## substitutional Mg at the Co site 0.7 Å below the Si-terminated CoSi$_{2}$(111) surface, Mg shifts off the site during geometry optimization
r2SCAN+rVV10 on rescaled rev-vdW-DF2 geometries results
remark: the same calculation in rev-vdW-DF2 missed its lab check on pure metals; the thin clean slab is slightly more stable with its upper planes slid
substitution energy of Mg for Co relative to solid Mg and ferromagnetic bulk Co: 1.08 eV

## single Ga-for-Al substitution in the surface plane of CoAl(110) with mixed Al/Co termination
rev-vdW-DF2 results
remark: this method missed its lab check on pure metals
substitutional impurity formation energy (μ_Ga set by gaseous GaH$_{3}$ minus 3/2 H$_{2}$, μ_Al by bulk solid Al): -1.32 eV
segregation energy ΔE$_{seg}$ referenced to a like site 4.1 Å beneath the surface (negative values favour this site): -0.47 eV

## δ-Ni$_{2}$Si(100) slab in which one Si atom 3.1 Å below the Ni-terminated surface is replaced by In, lattice parameters b < a < c
BEEF-vdW on rescaled rev-vdW-DF2 geometries results
remark: the same calculation in rev-vdW-DF2 missed its lab check on pure metals; the clean slab may be magnetic
substitutional impurity formation energy (μ_In set by gaseous InH$_{3}$ minus 3/2 H$_{2}$, μ_Si by bulk solid Si): 0.01 eV

## In_Ta defect 4.6 Å below the Ta(110) surface
RPBE on rescaled rev-vdW-DF2 geometries results
remark: the same calculation in rev-vdW-DF2 missed its lab check on pure metals
substitutional impurity formation energy (μ_In set by gaseous InH$_{3}$ minus 3/2 H$_{2}$, μ_Ta by bulk solid Ta): -1.39 eV

## Cl in place of one N atom in the top plane of the N-terminated ε-TaN(10-11) surface, Cl shifts off the site during geometry optimization
BEEF-vdW on rescaled rev-vdW-DF2 geometries results
remark: the same calculation in rev-vdW-DF2 missed its lab check on pure metals; metastable, as the impurity lies lower away from the site
substitution energy (Cl taken from gaseous HCl minus ½ H2, N returned to gaseous NH3 minus 3/2 H2): -0.02 eV
segregation energy ΔE$_{seg}$ referenced to a like site 4.8 Å beneath the surface (negative values favour this site): -5.82 eV

## molybdenum substituted for one aluminum atom 2.7 Å beneath the aluminum-terminated (110) surface of gamma TiAl, orientation given in four-atom-cell notation
rev-vdW-DF2 results
remark: this method missed its lab check on pure metals
substitution energy E$_{sub}$ (Mo on the Al site, elemental solid reference states): 0.80 eV
segregation energy ΔE$_{seg}$ referenced to a like site 5.5 Å beneath the surface (negative values favour this site): 0.10 eV

## B in place of one Mo atom 4.0 Å below the stepped Mo(321) surface
RPBE on rescaled rev-vdW-DF2 geometries results
remark: the same calculation in rev-vdW-DF2 missed its lab check on pure metals
substitutional impurity formation energy (μ_B set by gaseous BH$_{3}$ minus 3/2 H$_{2}$, μ_Mo by bulk solid Mo): 1.14 eV

## Ru(10$\bar{1}$0) with one top-layer Ru atom replaced by Zn
BEEF-vdW on rescaled rev-vdW-DF2 geometries results
remark: the same calculation in rev-vdW-DF2 missed its lab check on pure metals
substitution energy E$_{sub}$ (Zn on the Ru site, elemental solid reference states): -0.99 eV
segregation energy ΔE$_{seg}$ referenced to a like site 4.6 Å beneath the surface (negative values favour this site): -1.43 eV

## Mg in place of one Si atom 1.9 Å below the Si-terminated NbSi2(10-12) surface
r2SCAN+rVV10 on rescaled rev-vdW-DF2 geometries results
remark: the same calculation in rev-vdW-DF2 missed its lab check on pure metals
substitution energy E$_{sub}$ (Mg on the Si site, elemental solid reference states): 2.04 eV
segregation energy ΔE$_{seg}$ referenced to a like site 4.1 Å beneath the surface (negative values favour this site): 0.39 eV

## RhAl(110) slab with one Ni atom substituted at the Al site 4.3 Å below its Al/Rh-terminated surface
r2SCAN+rVV10 on rescaled rev-vdW-DF2 geometries results
remark: the same calculation in rev-vdW-DF2 missed its lab check on pure metals
formation energy of substitutional Ni with respect to elemental solid Al and ferromagnetic bulk Ni: 2.40 eV

## single Ga-for-Al substitution in the terminating Al plane of Al$_{3}$Ta(110)
r2SCAN+rVV10 on rescaled rev-vdW-DF2 geometries results
remark: the same calculation in rev-vdW-DF2 missed its lab check on pure metals
substitutional impurity formation energy (μ_Ga set by gaseous GaH$_{3}$ minus 3/2 H$_{2}$, μ_Al by bulk solid Al): -1.72 eV
segregation energy ΔE$_{seg}$ referenced to a like site 5.3 Å beneath the surface (negative values favour this site): -0.37 eV

## Si-terminated IrSi(011) slab with Ti substituted at one Si site 4.5 Å below the surface, lattice parameters b < a < c
RPBE on rescaled rev-vdW-DF2 geometries results
remark: the same calculation in rev-vdW-DF2 missed its lab check on pure metals; a whole plane shifted sideways, so it may depend on the slab's size
substitution energy E$_{sub}$ (Ti on the Si site, elemental solid reference states): 0.28 eV